Calculated properties

At the r²SCAN level, ThCd<sub>2</sub>Sn in P4/mmm shows a shortest Cd–Cd bond length of 3.24 angstrom and a Th–Sn nearest-neighbor distance of 3.24 angstrom.
At the r²SCAN level, YBe<sub>3</sub>As<sub>3</sub> in R-3 shows a volume of 17.9 Å³ per atom.
According to r²SCAN, CuSnBi in F-43m has a compression modulus of 67 GPa.
At the r²SCAN level, Y<sub>12</sub>Co<sub>6</sub>Sb in Im-3 shows a number of electrons in occupied 5p states per Sb atom of 3.9 and a barycentre of the filled part of the Sb 5p band referenced to the Fermi energy of -3.09 eV.
According to r2SCAN shifted to the HSE06 gap, HgZnS2 in Cm has a refractive index for 589 nm light polarised parallel to the b-axis of 2.72, a refractive index at 589 nm in a direction 3° from the a axis of 2.77 and a refractive index (589 nm, nearly ⊥ ab plane) of 2.86.
At the r2SCAN+rVV10 level, As<sub>3</sub>Se<sub>4</sub> in C2/m shows a real relative permittivity (n² − k²) at 633 nm of 6.5 and an ε<sub>2</sub> at 633 nm of 34.
According to r²SCAN, V<sub>2</sub>IrC in P6<sub>3</sub>/mmc has a CIE 1976 lightness of 86, an a* coordinate in CIELAB color space of -2, a b* (CIELAB color) of 5 and a chroma C* of 6.
At the r2SCAN+U level, Ni<sub>2</sub>Mn<sub>3</sub>Fe(PO<sub>4</sub>)<sub>6</sub> in P1 shows an effective mass of electrons of 1.30 m_0.